Task: estimate the r2SCAN+U result for Ca2CuO3 in Immm (remark: without scattering by spins).
Answer: lattice thermal conductivity along the a axis at 300 K from the Boltzmann transport equation with r2SCAN+U 8.75 W/mK, lattice thermal conductivity along the b axis at 300 K (BTE, r2SCAN+U) 11.35 W/mK, c-axis lattice thermal conductivity at 300 K from the Boltzmann transport equation with r2SCAN+U 9.04 W/mK, largest principal value of the r2SCAN+U BTE lattice thermal conductivity tensor at 300 K 11.35 W/mK and average lattice thermal conductivity of the isotopically pure crystal at 300 K (BTE, r2SCAN+U) 9.84 W/mK

Q: What does r2SCAN+U give for LaMoO3 in Pnma (remark: without scattering by spins)?
A: The lattice thermal conductivity along the a axis at 300 K from the Boltzmann transport equation with r2SCAN+U is 5.28 W/mK, the lattice thermal conductivity along the b axis at 300 K (BTE, r2SCAN+U) is 4.98 W/mK, the c-axis lattice thermal conductivity at 300 K from the Boltzmann transport equation with r2SCAN+U is 5.35 W/mK, the largest principal value of the r2SCAN+U BTE lattice thermal conductivity tensor at 300 K is 5.35 W/mK and the average lattice thermal conductivity of the isotopically pure crystal at 300 K (BTE, r2SCAN+U) is 5.25 W/mK.

Task: estimate the r2SCAN+U result for Cr2F5 in C2/c (remark: without scattering by spins).
Answer: lattice thermal conductivity along the a axis at 300 K from the Boltzmann transport equation with r2SCAN+U 2.23 W/mK, lattice thermal conductivity along the b axis at 300 K (BTE, r2SCAN+U) 4.51 W/mK, c-axis lattice thermal conductivity at 300 K from the Boltzmann transport equation with r2SCAN+U 4.68 W/mK, largest principal value of the r2SCAN+U BTE lattice thermal conductivity tensor at 300 K 5.16 W/mK and average lattice thermal conductivity of the isotopically pure crystal at 300 K (BTE, r2SCAN+U) 3.95 W/mK

Q: What does r2SCAN+U give for SrCu3O4 in Pm-3n (remark: without scattering by spins)?
A: The lattice thermal conductivity along the a axis at 300 K from the Boltzmann transport equation with r2SCAN+U is 11.28 W/mK, the lattice thermal conductivity along the b axis at 300 K (BTE, r2SCAN+U) is 11.28 W/mK, the c-axis lattice thermal conductivity at 300 K from the Boltzmann transport equation with r2SCAN+U is 11.28 W/mK, the largest principal value of the r2SCAN+U BTE lattice thermal conductivity tensor at 300 K is 11.28 W/mK and the average lattice thermal conductivity of the isotopically pure crystal at 300 K (BTE, r2SCAN+U) is 11.43 W/mK.

Task: estimate the r2SCAN+U result for Ca2NiTeO6 in P2_1/c (remark: without scattering by spins).
Answer: lattice thermal conductivity along the a axis at 300 K from the Boltzmann transport equation with r2SCAN+U 5.59 W/mK, lattice thermal conductivity along the b axis at 300 K (BTE, r2SCAN+U) 5.31 W/mK, c-axis lattice thermal conductivity at 300 K from the Boltzmann transport equation with r2SCAN+U 5.70 W/mK, largest principal value of the r2SCAN+U BTE lattice thermal conductivity tensor at 300 K 6.26 W/mK and average lattice thermal conductivity of the isotopically pure crystal at 300 K (BTE, r2SCAN+U) 5.72 W/mK

Task: estimate the r2SCAN+U result for MgFeGaO4 in Imma (remark: without scattering by spins).
Answer: lattice thermal conductivity along the a axis at 300 K from the Boltzmann transport equation with r2SCAN+U 20.88 W/mK, lattice thermal conductivity along the b axis at 300 K (BTE, r2SCAN+U) 20.69 W/mK, c-axis lattice thermal conductivity at 300 K from the Boltzmann transport equation with r2SCAN+U 21.59 W/mK, largest principal value of the r2SCAN+U BTE lattice thermal conductivity tensor at 300 K 21.59 W/mK and average lattice thermal conductivity of the isotopically pure crystal at 300 K (BTE, r2SCAN+U) 21.22 W/mK

Q: What does r2SCAN+U give for Ni4Nb2O9 in P-3c1 (remark: without scattering by spins)?
A: The lattice thermal conductivity along the a axis at 300 K from the Boltzmann transport equation with r2SCAN+U is 7.15 W/mK, the lattice thermal conductivity along the b axis at 300 K (BTE, r2SCAN+U) is 7.15 W/mK, the c-axis lattice thermal conductivity at 300 K from the Boltzmann transport equation with r2SCAN+U is 6.56 W/mK, the largest principal value of the r2SCAN+U BTE lattice thermal conductivity tensor at 300 K is 7.15 W/mK and the average lattice thermal conductivity of the isotopically pure crystal at 300 K (BTE, r2SCAN+U) is 7.05 W/mK.

Task: estimate the r2SCAN+U result for SrFe(PO4)F2 in P21/c (remark: without scattering by spins).
Answer: lattice thermal conductivity along the a axis at 300 K from the Boltzmann transport equation with r2SCAN+U 1.56 W/mK, lattice thermal conductivity along the b axis at 300 K (BTE, r2SCAN+U) 0.85 W/mK, c-axis lattice thermal conductivity at 300 K from the Boltzmann transport equation with r2SCAN+U 1.65 W/mK, largest principal value of the r2SCAN+U BTE lattice thermal conductivity tensor at 300 K 1.74 W/mK and average lattice thermal conductivity of the isotopically pure crystal at 300 K (BTE, r2SCAN+U) 1.28 W/mK

Q: What does r2SCAN+U give for Li4CrSbO6 in C2 (remark: without scattering by spins)?
A: The lattice thermal conductivity along the a axis at 300 K from the Boltzmann transport equation with r2SCAN+U is 4.54 W/mK, the lattice thermal conductivity along the b axis at 300 K (BTE, r2SCAN+U) is 4.34 W/mK, the c-axis lattice thermal conductivity at 300 K from the Boltzmann transport equation with r2SCAN+U is 3.09 W/mK, the largest principal value of the r2SCAN+U BTE lattice thermal conductivity tensor at 300 K is 4.56 W/mK and the average lattice thermal conductivity of the isotopically pure crystal at 300 K (BTE, r2SCAN+U) is 3.98 W/mK.

Q: What does r2SCAN+U give for LiNiMnO4 in Imma (remark: without scattering by spins)?
A: The lattice thermal conductivity along the a axis at 300 K from the Boltzmann transport equation with r2SCAN+U is 20.88 W/mK, the lattice thermal conductivity along the b axis at 300 K (BTE, r2SCAN+U) is 23.66 W/mK, the c-axis lattice thermal conductivity at 300 K from the Boltzmann transport equation with r2SCAN+U is 16.45 W/mK, the largest principal value of the r2SCAN+U BTE lattice thermal conductivity tensor at 300 K is 23.66 W/mK and the average lattice thermal conductivity of the isotopically pure crystal at 300 K (BTE, r2SCAN+U) is 20.77 W/mK.

Q: What does r2SCAN+U give for SrLaMnNbO6 in Pc (remark: without scattering by spins)?
A: The lattice thermal conductivity along the a axis at 300 K from the Boltzmann transport equation with r2SCAN+U is 2.84 W/mK, the lattice thermal conductivity along the b axis at 300 K (BTE, r2SCAN+U) is 2.33 W/mK, the c-axis lattice thermal conductivity at 300 K from the Boltzmann transport equation with r2SCAN+U is 2.87 W/mK, the largest principal value of the r2SCAN+U BTE lattice thermal conductivity tensor at 300 K is 3.03 W/mK and the average lattice thermal conductivity of the isotopically pure crystal at 300 K (BTE, r2SCAN+U) is 2.72 W/mK.

Task: estimate the r2SCAN+U result for CrSb3(PO4)6 in R3 (remark: without scattering by spins).
Answer: lattice thermal conductivity along the a axis at 300 K from the Boltzmann transport equation with r2SCAN+U 1.60 W/mK, lattice thermal conductivity along the b axis at 300 K (BTE, r2SCAN+U) 1.60 W/mK, c-axis lattice thermal conductivity at 300 K from the Boltzmann transport equation with r2SCAN+U 1.73 W/mK, largest principal value of the r2SCAN+U BTE lattice thermal conductivity tensor at 300 K 1.73 W/mK and average lattice thermal conductivity of the isotopically pure crystal at 300 K (BTE, r2SCAN+U) 1.65 W/mK